Computed values

compound  space group  system  theory  remark  result
PtLiAgSb  F$\bar{4}$3m  in the unit cell of PtPdAgSb  DFT-r2SCAN  without LO-TO splitting  highest Γ-point phonon frequency 286 cm⁻¹
Fe$_2$Pt$_2$Al  C2/m  -  vdW-DF-C09  -  density of states N(E) averaged over approximately E$_F$ ± 0.2 eV 0.725 states/eV per atom; spin polarisation near the Fermi level -45.89 %; largest local spin magnetic moment μ$_{spin}$ 2.627 μB
YAlCO  R$\bar{3}$m  -  MACE-MPA-0 (machine-learned potential)  -  atomic volume 14 Å^3/atom
Ba$_3$Al$_2$MoO$_9$  P$\bar{3}$m1  -  DFT-PBEsol  -  G$_{Hill}$ 76.76 GPa; isotropic Young's modulus in the Voigt–Reuss–Hill (VRH) scheme 197.6 GPa; elastic constant C$_{11}$ 303.4 GPa; elastic constant C$_{12}$ 100.1 GPa; elastic constant C$_{13}$ 64.42 GPa; elastic constant C$_{33}$ 328.0 GPa
BaAg$_2$SiS$_2$Te$_2$  C2  +2.4% isotropic strain within the (001) plane  DFT-r2SCAN  -  atomic volume 29 Å^3/atom
AlGaSe4Sr  Ama2, No. 40  -  rev-vdW-DF2  doubtful: it includes the strain energy of another functional's geometry  heat of formation -1.2 eV per atom
ordered Sr$_2$PCl$_{0.5}$Br$_{0.5}$  P2/m  -  GAM  doubtful  directionally averaged hole effective mass (harmonic mean) 0.996 m₀
MoRh  R$\bar{3}$m  -  optPBE-vdW  -  density of states N(E) averaged over approximately E$_F$ ± 0.2 eV 0.975 states/eV per atom; mean magnitude of the group velocity on the Fermi surface 5.747 10⁵ m/s; E − E(Pmma) 162.9 meV atom⁻¹
Hg$_3$SSe$_2$  P3m1  -2.4% [11$\bar{2}$0] uniaxial strain  DFT-r2SCAN  -  strain energy 1.854 meV atom⁻¹; σ (uniaxial, tension positive) -0.904 GPa
Fe2AlSi  P4/mmm  -  DFT-HSE06  -  Debye temperature (elastic) 742.9 K
Cs$_6$Ag$_3$AuI$_2$  I4mm  -  DFT-PBEsol  -  atomic volume 42 Å^3/atom
Bi2GeO5  Cmc21  +1.5% biaxial strain in the (100) plane, other dimensions held  DFT-PBEsol  -  static relative permittivity 33